Computed values

MgZnS2 (Pnma), (001) surface, 6.9 Å film by DFT-r2SCAN → ionization energy 6.46 eV
ZrHf<sub>2</sub>S<sub>6</sub> (P-31m, no. 162) by SevenNet-0+D3(BJ) (machine-learned potential) → shear modulus (Hill average) 24.28 GPa, Young's modulus (Hill average) 61.62 GPa, elastic constant C11 130.6 GPa, elastic constant C12 40.67 GPa, elastic constant C13 18.49 GPa, elastic constant C33 45.33 GPa
Cd<sub>3</sub>Zn<sub>2</sub>SeTe<sub>4</sub> (010) (Imm2, no. 44), t<sub>film</sub> = 6.6 Å by HISS → ionization energy 5.85 eV
Y<sub>3</sub>FeAg (P2<sub>1</sub>/m, no. 11) by vdW-DF2 → density of states within about 0.2 eV of the Fermi level 1.181 states/eV per atom